First-principles data

scheelite-type ScVO4 (space group I41/a) by r2SCAN+rVV10 => calculated density 4.29 g/cc, formation energy with respect to competing phases 9 meV/atom, cohesive energy of the solid 6.60 eV atom⁻¹ [measured: ScVO4 (I41/amd): density = 3600 kg/m³]
SnCs₂Se₃ (space group C2/m) by r2SCAN+rVV10 => calculated density 4.38 g/cc, formation energy with respect to competing phases -29 meV/atom, cohesive energy of the solid 3.30 eV atom⁻¹
SmHO (space group F4̄3m) by r2SCAN => calculated density 6.92 g/cc, formation energy with respect to competing phases -41 meV/atom
Co3Ga2Ge2 (space group R-3m) by r2SCAN+rVV10 => calculated density 8.69 g/cc, formation energy with respect to competing phases 36 meV/atom, cohesive energy of the solid 4.30 eV atom⁻¹, DOS at E_F 0.21 per eV per atom
Ge₃As₂Te₆ (space group R3̄m) by r2SCAN => calculated density 6.13 g/cc, formation energy with respect to competing phases 60 meV/atom, cohesive energy of the solid 2.80 eV atom⁻¹ [measured: density = 6.29 g/cm³ (trigonal, X-ray density)]
Pt₂LaB (space group P6₂22) by r2SCAN => calculated density 12.62 g/cc, formation energy with respect to competing phases -14 meV/atom, cohesive energy of the solid 6.38 eV atom⁻¹, DOS at E_F 0.26 per eV per atom
La5PTe4 (space group I4/mmm) by r2SCAN => calculated density 6.22 g/cc, formation energy with respect to competing phases 37 meV/atom, cohesive energy of the solid 5.05 eV atom⁻¹, DOS at E_F 0.55 per eV per atom
La5ScIn6 (space group Immm) by r2SCAN => calculated density 6.73 g/cc, formation energy with respect to competing phases 36 meV/atom, cohesive energy of the solid 3.78 eV atom⁻¹, DOS at E_F 0.49 per eV per atom
Zr₅Ge₄ (space group Pnma) by r2SCAN => calculated density 7.11 g/cc, formation energy with respect to competing phases -35 meV/atom, cohesive energy of the solid 5.81 eV atom⁻¹, DOS at E_F 0.40 per eV per atom
Sm3BiO6 (space group Ia-3) by r2SCAN+rVV10 => calculated density 7.64 g/cc, formation energy with respect to competing phases 26 meV/atom
V₅FePbO₁₁ (space group Cmc2₁) by r2SCAN+U => calculated density 5.92 g/cc, formation energy with respect to competing phases 14 meV/atom
CsAgHfSe3 (space group P21/m) by r2SCAN+rVV10 => calculated density 6.49 g/cc, formation energy with respect to competing phases -16 meV/atom, cohesive energy of the solid 4.39 eV atom⁻¹
V₂Ti₂C₃ (space group R3̄m) by r2SCAN+rVV10 => calculated density 5.32 g/cc, formation energy with respect to competing phases 12 meV/atom, cohesive energy of the solid 6.94 eV atom⁻¹, DOS at E_F 0.26 per eV per atom
ZnBeGe₂As₄ (space group I4̄2m) by r2SCAN => calculated density 5.12 g/cc, formation energy with respect to competing phases 15 meV/atom, cohesive energy of the solid 3.29 eV atom⁻¹
In₇Pd₄La₃ (space group C2/m) by r2SCAN+rVV10 => calculated density 8.53 g/cc, formation energy with respect to competing phases 8 meV/atom, cohesive energy of the solid 4.26 eV atom⁻¹, DOS at E_F 0.51 per eV per atom
VAl₂O₅ (space group Cmcm) by r2SCAN+U => calculated density 3.82 g/cc, formation energy with respect to competing phases 41 meV/atom
AlAgO₂ (space group P6₃/mmc) by r2SCAN => calculated density 6.29 g/cc, formation energy with respect to competing phases -59 meV/atom, cohesive energy of the solid 5.22 eV atom⁻¹
Ta₅HfC₅ (space group C2/m) by r2SCAN => calculated density 14.22 g/cc, formation energy with respect to competing phases 32 meV/atom, cohesive energy of the solid 8.42 eV atom⁻¹, DOS at E_F 0.28 per eV per atom
Fe₂MgCu₃O₈ (space group R3̄m) by r2SCAN+U => calculated density 5.29 g/cc, formation energy with respect to competing phases 60 meV/atom, DOS at E_F 0.24 per eV per atom
Hf35Al14C21Br (space group R3), no spin by r2SCAN => calculated density 10.30 g/cc, cohesive energy of the solid 6.93 eV atom⁻¹, DOS at E_F 0.291 per eV per atom
Al₂RhLi (space group Fm3̄m) by r2SCAN => calculated density 5.06 g/cc, formation energy with respect to competing phases -30 meV/atom, cohesive energy of the solid 4.29 eV atom⁻¹, DOS at E_F 0.35 per eV per atom
MgCu₁₆Sr₇O₂₄ (space group C2) by r2SCAN+U => calculated density 5.45 g/cc, formation energy with respect to competing phases 48 meV/atom
HfZr2N4 (space group Pnma) by r2SCAN => calculated density 8.16 g/cc, cohesive energy of the solid 7.09 eV atom⁻¹
HgAg₂Se₂ (space group C2/m) by optB86b-vdW => calculated density 7.67 g/cc, formation energy with respect to competing phases 20 meV/atom
AuErGe (space group P6₃mc) by r2SCAN => calculated density 11.91 g/cc, formation energy with respect to competing phases -96 meV/atom, DOS at E_F 0.10 per eV per atom
PdAgF₄ (space group C2/m) by r2SCAN => calculated density 5.45 g/cc, formation energy with respect to competing phases 31 meV/atom, cohesive energy of the solid 3.15 eV atom⁻¹
Sn₁₂PbAg₃Hf₂₀ (space group P3̄1m) by r2SCAN => calculated density 12.05 g/cc, formation energy with respect to competing phases 22 meV/atom, cohesive energy of the solid 5.33 eV atom⁻¹, DOS at E_F 0.66 per eV per atom
GaInZnO₄ (space group R3m) by r2SCAN => calculated density 6.39 g/cc, formation energy with respect to competing phases 21 meV/atom [measured: GaInZnO4 (amorphous): density = 5.9 g/cm³ (film, X-ray reflectivity)]
Mo₃Ca₂O₈ (space group P1̄) by r2SCAN+U => calculated density 4.72 g/cc, formation energy with respect to competing phases 46 meV/atom
CaGeO₃ wollastonite by r2SCAN => calculated density 3.69 g/cc, formation energy with respect to competing phases 12 meV/atom, cohesive energy of the solid 5.42 eV atom⁻¹ [measured: density = 3.75 g/cm³ (wollastonite type)]
ZrNF (space group P21/c) by r2SCAN => calculated density 5.43 g/cc, formation energy with respect to competing phases -100 meV/atom, cohesive energy of the solid 6.62 eV atom⁻¹
SmK₃Br₆ (space group R3) by r2SCAN+rVV10 => calculated density 3.30 g/cc, formation energy with respect to competing phases 51 meV/atom